{"compound": "Zr4SiN2", "space_group": "Cmcm", "method": "r2SCAN", "Zr–N nearest-neighbor distance [Å]": 2.23, "Zr–Si nearest-neighbor distance [Å]": 2.63}